Computed values

Q: What does SevenNet-0 (machine-learned potential) give for ZrSi₃Ge₄ (P3m1, No. 156) (remark: without LO-TO splitting)?
A: The top optical phonon is 373 cm⁻¹.

Task: estimate the DFT-PBE result for MgCdSn2O6 (R3) (+0.75% biaxial strain in the (11-20) plane).
Answer: volume 12.7 Å³ per atom